Simulation summary

Crystal  Symmetry  System  Functional  Remark  Result
C3 In2 N6  R-3c, #167  substitutional Mg impurity at the In site  r2SCAN with HSE06 band edges  further charges may be stable  emission FWHM at 300 K for electron capture in charge state 0 0.52 eV
O8 Sn1 Sr1 V2  C2/c, #15  substitutional Mo impurity at the vanadium site  r2SCAN with HSE06 band edges  -  emission FWHM at 300 K for hole capture in charge state 0 0.59 eV